- tungsten silicide in I4/mmm, #139, Si on W's site paired with one W vacancy: RPBE + transition-state theory with r2SCAN vibrations (remark: the same calculation in r2SCAN missed its lab check on diffusion in compounds; a lower path may exist) log10 D_defect (cm²/s) at 300 °C, in-plane (⊥ c) -39.5